{"formula": "Si(CH3)3 adsorbed on the Ni (111) facet", "xc": "rev-vdW-DF2", "net charge of the adsorbed species by Bader analysis [e]": 0.10, "work function change upon adsorption at one adsorbate per 0.85 nm² [eV]": -0.61, "harmonic ν_max of the adsorbate [cm⁻¹]": 3015}
{"formula": "RhSi", "sg": "P213", "case": "free-standing 0.75 nm diameter [111] nanowire, 28 atoms per repeat, as Rh14Si14", "xc": "RPBE on rescaled r2SCAN geometries", "remark": "not checked against measurements; partly reconstructed from the ideal cut", "formation energy per atom relative to the parent bulk crystal at 0 K [eV/atom]": 0.748, "surface excess energy based on nominal area at 0 K [J/m^2]": 1.71}